Computed values

MgIn2ZnSn2 (space group Ibam) by DFT (r2SCAN) => density 6.265 g/cm³, mean distance to the nearest neighbour 2.921 Å, lattice constant a 6.175 Å, lattice constant b 14.53 Å, lattice constant c 6.578 Å, mean distance from the Zn site to its 12 nearest neighbours 3.128 Å